formula, space group, case, theory, remark, result, experiment
Ce2IrGe, P21/m, -, PBEsol, -, mean density of states in a window of roughly ±0.2 eV centred on EF 2.302 states/eV per atom; DOS spin polarization near EF 23.92 %; largest on-site spin moment 0.227 μ_B, -
ZrCuAl, No. 74, lattice fixed to that of TiCuAl, r²SCAN, doubtful, mean density of states in a window of roughly ±0.2 eV centred on EF 0.482 states/eV per atom; largest on-site spin moment 0.624 μ_B, -
Mn3B4, No. 71, -0.8% isotropic strain within the (100) plane, r2SCAN-L, -, mean density of states in a window of roughly ±0.2 eV centred on EF 0.478 states/eV per atom; DOS spin polarization near EF 12.21 %; largest on-site spin moment 2.030 μ_B, "unstrained Mn3B4 (orthorhombic, Immm): ordered moment = 0.44 μB (for Mn, 4.2 K, Mn II site)"
Ir4AgGa3, No. 123, -, LDA, doubtful, mean density of states in a window of roughly ±0.2 eV centred on EF 0.348 states/eV per atom, -
SnVS2Se2, P-3m1, -, rVV10+SOC, -, mean density of states in a window of roughly ±0.2 eV centred on EF 0.330 states/eV per atom; largest on-site spin moment 1.221 μ_B; largest absolute orbital contribution to an atom's magnetic moment 0.017 μ_B, -
Ru3Cu4Co, No. 38, -, LDA, "doubtful: the cells may differ in a second way, such as a distortion that only some of them made, so their differences needn't come from the stated change", mean density of states in a window of roughly ±0.2 eV centred on EF 1.033 states/eV per atom, -
CuAuSn, I4/mmm, +2% biaxial strain in the (001) plane, HSE12s, -, mean density of states in a window of roughly ±0.2 eV centred on EF 0.261 states/eV per atom; mean in-plane stress (negative in compression) 2.787 GPa, -
Bi3Se4, R-3m, +1% uniaxial strain along [0001], r2SCAN+D3(BJ), -, mean density of states in a window of roughly ±0.2 eV centred on EF 0.382 states/eV per atom; E_strain 0.157 meV atom⁻¹; uniaxial stress (tension positive) 0.229 GPa, -
Ti2VSi2, No. 127, lattice fixed to that of Hf2VSi2, PBEsol, -, mean density of states in a window of roughly ±0.2 eV centred on EF 0.632 states/eV per atom, -
Ti2NiLi5, No. 139, -, PBEsol, -, mean density of states in a window of roughly ±0.2 eV centred on EF 0.733 states/eV per atom, -
Ti3Sn, No. 63, under an applied pressure of 8 GPa, HISS, -, mean density of states in a window of roughly ±0.2 eV centred on EF 0.551 states/eV per atom, -
MoPt2Te6, C2/m, -, LDA, -, mean density of states in a window of roughly ±0.2 eV centred on EF 0.585 states/eV per atom; DOS spin polarization near EF 8.74 %; largest on-site spin moment 1.716 μ_B, -
ordered Hg0.6Cd0.4Te, No. 166, -, LDA, doubtful, mean density of states in a window of roughly ±0.2 eV centred on EF 0.500 states/eV per atom, -
Pt2In, No. 194, under an applied pressure of 15 GPa, r2SCAN+SOC, -, mean density of states in a window of roughly ±0.2 eV centred on EF 0.277 states/eV per atom, -
Ca2RhZnO6, C2/m, at 10 GPa, LDA, -, mean density of states in a window of roughly ±0.2 eV centred on EF 0.700 states/eV per atom; DOS spin polarization near EF 0.62 %; largest on-site spin moment 0.566 μ_B, -
famatinite Cu3SbS4, I-42m, "+1% uniaxial strain along [001], other dimensions held", r²SCAN, -, mean density of states in a window of roughly ±0.2 eV centred on EF 0.150 states/eV per atom; E_strain 0.480 meV atom⁻¹; uniaxial stress (tension positive) 0.984 GPa, -
Pd5Zn3, Cmmm, +3% biaxial strain in the (010) plane, LAK, -, mean density of states in a window of roughly ±0.2 eV centred on EF 0.315 states/eV per atom, -
ZrTiSe2Te2, No. 164, -, LDA, -, mean density of states in a window of roughly ±0.2 eV centred on EF 0.338 states/eV per atom, -
Au (gold), -, -1.5% isotropic strain within the (111) plane, r²SCAN, -, mean density of states in a window of roughly ±0.2 eV centred on EF 0.270 states/eV per atom; average Fermi velocity 14.26 10⁵ m/s; mean in-plane stress (negative in compression) -2.079 GPa, -
YbCo2Ga2, No. 139, -3% isotropic strain within the (001) plane, r2SCAN+rVV10, "doubtful: the average over energy may be far from the value at the Fermi level itself, and can even change the other way", mean density of states in a window of roughly ±0.2 eV centred on EF 1.724 states/eV per atom, -
Fe3RhSi4, No. 146, -, HSE06, -, mean density of states in a window of roughly ±0.2 eV centred on EF 0.184 states/eV per atom; DOS spin polarization near EF 37.95 %; largest on-site spin moment 2.066 μ_B, -
CaAgSe2, No. 123, -, TPSS, -, mean density of states in a window of roughly ±0.2 eV centred on EF 0.386 states/eV per atom; average Fermi velocity 5.991 10⁵ m/s, -
LuGeSi, No. 63, -, WC, -, mean density of states in a window of roughly ±0.2 eV centred on EF 0.359 states/eV per atom, -
Rh2AuGe, No. 225, -, r²SCAN, -, mean density of states in a window of roughly ±0.2 eV centred on EF 0.533 states/eV per atom; average Fermi velocity 4.043 10⁵ m/s, -
Ti2Ni2In, P4/mbm, -, LDA, -, mean density of states in a window of roughly ±0.2 eV centred on EF 0.699 states/eV per atom, -
Nb3CrC3, R3m, -, r2SCAN-L, -, mean density of states in a window of roughly ±0.2 eV centred on EF 0.304 states/eV per atom, -
Cu2ZnSi2, No. 12, -1% isotropic strain within the (001) plane, HSEsol, -, mean density of states in a window of roughly ±0.2 eV centred on EF 0.216 states/eV per atom; mean in-plane stress (negative in compression) -1.980 GPa, -
MnZnB, No. 65, -, r²SCAN, -, mean density of states in a window of roughly ±0.2 eV centred on EF 0.403 states/eV per atom; DOS spin polarization near EF -18.61 %; largest on-site spin moment 1.397 μ_B, -
Ag3Pd3Sn2, No. 160, -, r²SCAN, -, mean density of states in a window of roughly ±0.2 eV centred on EF 0.311 states/eV per atom, -
BaMoSe3, No. 194, under an applied pressure of 4 GPa, r²SCAN, -, mean density of states in a window of roughly ±0.2 eV centred on EF 0.383 states/eV per atom; DOS spin polarization near EF 64.98 %; largest on-site spin moment 1.322 μ_B, -
Mn8Sn, I4/mmm, +2% uniaxial strain along [001], HSE06, -, mean density of states in a window of roughly ±0.2 eV centred on EF 0.486 states/eV per atom; E_strain 3.145 meV atom⁻¹; uniaxial stress (tension positive) 4.424 GPa, -
CrV2WN4, P-6m2, +3% uniaxial strain along [0001], MS2, -, mean density of states in a window of roughly ±0.2 eV centred on EF 0.578 states/eV per atom, -